Q: What does r2SCAN meta-GGA give for Cl$_{\mathrm{C}}$ (site 1 of 4) in trigonal Hf$_5$ZrC$_4$N$_2$ (P3m1, no. 156) (1 out of 16)?
A: The energy of substitution is 3.30 eV.

Task: estimate the DFT (PBEsol) result for Cd$_{\mathrm{Sn}}$ in tetragonal Ga$_5$AlSn (P4/mmm, no. 123) (1 out of 4).
Answer: energy of substitution 0.09 eV

Q: What does HSE06 hybrid DFT give for Au substituting for Pt in PtGaGe (F-43m) (1 in 8) (remark: doubtful)?
A: The energy of substitution is 1.37 eV.

Task: estimate the HSE06 hybrid DFT result for Nb$_{\mathrm{W}}$ in tetragonal WMoPd$_4$ (P4/mmm, no. 123) (1 out of 9) (remark: doubtful: it includes the strain energy of another functional's geometry).
Answer: energy of substitution -1.13 eV

Q: What does PET-OMat-S (machine-learned potential) give for Ni$_{\mathrm{Pd}}$ in cubic ErPdCu$_4$ (F$\bar{4}$3m, no. 216) (1 out of 4)?
A: The energy of substitution is 1.15 eV.

Q: What does rVV10 give for As$_{\mathrm{S}}$ (site 4 of 5) in monoclinic Mo$_2$Re$_2$S$_5$Te$_3$ (Pm, no. 6) (1 out of 10)?
A: The energy of substitution is 0.71 eV.

Task: estimate the r2SCAN meta-GGA result for Cl substituting for O (6-fold site) in La2CuO4 (Cmce) (1 in 16).
Answer: energy of substitution 2.95 eV

Task: estimate the r2SCAN meta-GGA result for In$_{\mathrm{Re}}$ in orthorhombic Nb$_2$WReSe$_8$ (Pmm2, no. 25) (1 out of 4) (remark: doubtful: it includes the strain energy of another functional's geometry).
Answer: energy of substitution -0.30 eV

Q: What does DFT (PBEsol) give for Hf$_{\mathrm{La}}$ in hexagonal LaPtAs (P$\bar{6}$m2, no. 187) (1 out of 12)?
A: The energy of substitution is 1.69 eV.

Task: estimate the LAK result for Co$_{\mathrm{Cu}}$ in tetragonal CuGa$_5$ (I4/mcm, no. 140) (1 out of 4) (remark: doubtful: it includes the strain energy of another functional's geometry).
Answer: energy of substitution -0.71 eV

Task: estimate the r2SCAN+rVV10 result for Fe$_{\mathrm{Pt}}$ (site 2 of 2) in tetragonal Pt$_3$AuZn$_4$ (P4/mmm, no. 123) (1 out of 12) (remark: doubtful: it includes the strain energy of another functional's geometry).
Answer: energy of substitution 1.64 eV

Task: estimate the DFT (PBEsol) result for Cd$_{\mathrm{Au}}$ in rhombohedral Co$_2$AuSi$_4$ (R$\bar{3}$m, no. 166) (1 out of 4).
Answer: energy of substitution 0.44 eV

Q: What does r2SCAN meta-GGA give for Lu$_{\mathrm{Sc}}$ (next to 6 Ag, 2 Bi and 6 Sc) in monoclinic Sc$_6$Ag$_5$Bi (C2/m, no. 12) (1 out of 12)?
A: The energy of substitution is 0.01 eV.

Task: estimate the optPBE-vdW result for Ag substituting for Pd in LaPd (Pnma) (1 in 16) (remark: doubtful: it includes the strain energy of another functional's geometry).
Answer: energy of substitution 1.14 eV

Task: estimate the HSE06 hybrid DFT result for C$_{\mathrm{B}}$ in CrB-type WB (1 out of 14).
Answer: energy of substitution 3.04 eV

Q: What does optB88-vdW give for I$_{\mathrm{Br}}$ (site 1 of 2) in rhombohedral Ag$_2$SnGeBr$_6$ (R3, no. 146) (1 out of 18) (remark: doubtful: it includes the strain energy of another functional's geometry)?
A: The energy of substitution is 0.27 eV.

Q: What does r2SCAN meta-GGA give for Pb$_{\mathrm{Tl}}$ (site 1 of 2) in orthorhombic FrTl$_3$I$_4$ (Cmmm, no. 65) (1 out of 12)?
A: The energy of substitution is 1.68 eV.

Task: estimate the r2SCAN meta-GGA result for Mn$_{\mathrm{Cu}}$ (next to 10 Cu and 2 Ni) in tetragonal NiCu$_8$ (I4/mmm, no. 139) (1 out of 24).
Answer: energy of substitution -0.18 eV

Task: estimate the r2SCAN+rVV10 result for Mn$_{\mathrm{Ta}}$ in wolframite-type ScTaO$_4$ (1 out of 8).
Answer: energy of substitution 6.45 eV

Task: estimate the HSE06 hybrid DFT result for In$_{\mathrm{Al}}$ (site 1 of 3) in monoclinic Ga$_5$Al$_3$As$_7$Sb (Pm, no. 6) (1 out of 6).
Answer: energy of substitution 0.63 eV

Task: estimate the r2SCAN meta-GGA result for Ca substituting for Mg in MgHg2Zn2Se5 (I-4m2) (1 in 5).
Answer: energy of substitution -0.85 eV

Q: What does DFT (PBEsol) give for W$_{\mathrm{Pt}}$ in trigonal Pt$_2$Al$_3$ (P$\bar{3}$m1, no. 164) (1 out of 18)?
A: The energy of substitution is 4.47 eV.

Task: estimate the rVV10 result for P$_{\mathrm{C}}$ in monoclinic SnC$_2$O$_4$ (C2/c, no. 15) (1 out of 12).
Answer: energy of substitution 0.00 eV

Task: estimate the r2SCAN meta-GGA result for C$_{\mathrm{B}}$ in orthorhombic Ta$_5$GaB$_2$ (Fmmm, no. 69) (1 out of 8).
Answer: energy of substitution 0.82 eV